Formula	Space group	Case	Theory	Result
monoclinic HfO₂	P2₁/c, no. 14	defect pair of a nitrogen dopant on an oxygen site and a titanium dopant on a hafnium site, charge -1, on the O site with 4 Hf at 2.14 to 2.25 Å, atom: N with 1 Ti at 1.94 Å and 3 Hf at 2.16 to 2.25 Å, part of the defect	r2SCAN	Bader charge of N (ground state) -1.59 e
bare Mo(110)	-	N atom (bonded to H and 2 C, and to Mo of the surface) of intact adsorbed HNEtMe, coverage 0.89 per nm²	r2SCAN on r2SCAN+rVV10 geometries	Bader charge of N (ground state) -1.19 e; Bader charge of N (with the core hole, counting its charge) -1.24 e; adsorbate's gain of Bader electrons with the core hole (which overstates the charge transfer) 0.44